Computed values

| Crystal | Case | Theory | Result |
|---|---|---|---|
| gas-phase oxidative addition Rh(EtCp) + HF → RhH(EtCp)F | - | ωB97X-D3(BJ) | net charge on the Rh atom in reactant 1 by Hirshfeld partitioning 0.23 e; reacting F-H bond distance in reactant 2 0.93 Å; Mayer bond order of the reacting F-H bond in the second reactant 0.97; Hirshfeld charge on F in the second reactant -0.22 e |
| gas-phase Rh(hfac)(CO)<sub>2</sub> + Si<sub>2</sub>H<sub>6</sub> oxidative addition yielding Rh(SiH<sub>3</sub>)<sub>2</sub>(hfac)(CO)<sub>2</sub> | hfac: hexafluoroacetylacetonate | ωB97X-D3(BJ) | net charge on the Rh atom in reactant 1 by Hirshfeld partitioning 0.25 e; reacting Si–Si bond distance in reactant 2 2.33 Å; Mayer bond order of the reacting Si–Si bond in the second reactant 0.95; Si Hirshfeld charge (reaction site, second reactant) 0.2 e |